Calculated properties

When P63/mcm Zr5Ge3(10-10) on Pnma Sb2Se3(100) is calculated with r2SCAN+rVV10 (remark: this method failed a lab check: work of separation), the work of separation is 2.79 J/m².

When P63/mmc Tl(10-11) on R-3m RbSmS2(0001) is calculated with r2SCAN+rVV10, the shortest distance across is 3.55 Å and the interface dipole is 1.58 eV.

We ran r2SCAN with HSE06 band edges on indium arsenide (001) contacted by niobium (remark: this method failed a lab check: a barrier's change between two contacts on one III–V crystal; this method failed a lab check: a barrier's change between two nitrides or other such compounds on Si or Ge) and found that its electron barrier is -0.44 eV and its hole barrier is 0.69 eV.

When the interface of potassium niobate with K0.5Na0.5Ta0.5Sb0.5O3 (substrate: K0.5Na0.5Ta0.5Sb0.5O3(001)) is calculated with a dielectric-dependent hybrid + SOC, the hole barrier from the first layer into the second is 0.623 eV, the calculated first layer's gap is 2.968 eV and the calculated second layer's gap is 5.494 eV.

We ran r2SCAN on Ge- or Si-site As at the SiO2-on-Si0.5Ge0.5(001) interface (2D concentration of 0.81×10¹⁴ atoms per cm²) (remark: includes band bending; an idealized interface; this method failed its lab check) and found that its potential step from the dopant (rise of SiO2's bands against Si0.5Ge0.5's) is -0.45 eV.

We ran r2SCAN+rVV10 with HSE06 band edges on a P21/c Pd7Se2(100) contact to P63/mmc lithium phosphide (0001) (remark: this method failed a lab check: a barrier's change between two metals on one substrate) and found that its electron barrier is 0.68 eV and its hole barrier is 0.61 eV.

When I4/mcm pentavanadium trisilicide (110) on a Fm-3m rhodium(111) substrate is calculated with r2SCAN+rVV10, the work of separation is 5.77 J/m², the shortest distance across is 2.39 Å and the contact potential is -1.09 eV.

We ran r2SCAN+rVV10 with HSE06 band edges on a P-3m1 silicon ditelluride (01-11) contact to I4/mmm barium peroxide (001) (remark: this method failed a lab check: a barrier's change between two metals on one substrate) and found that its electron barrier is 2.87 eV and its hole barrier is 0.99 eV.

When O-terminated diamond(110) contacted by cobalt is calculated with r2SCAN with HSE06 band edges (remark: this method failed its lab check), the electron barrier is 3.84 eV and the hole barrier is 1.46 eV.

We ran r2SCAN on a film of crystalline AlHf on a-HfSiO4, with 4.5 interfacial O atoms per nm² (remark: a learned potential made the glass) and found that its work function of the parted electrode is 3.901 eV and its unrelaxed work of separation is 2.037 J/m².

We ran r2SCAN with hybrid band edges on the a-Y0.6Hf0.4O1.7/gallium nitride insulator-semiconductor interface (remark: a learned potential made the glass; this method failed a lab check: barrier for electrons) and found that its electron barrier is 1.695 eV.

We ran r2SCAN on TiSb on diamond(110) and found that its interface energy is 3.11 J/m².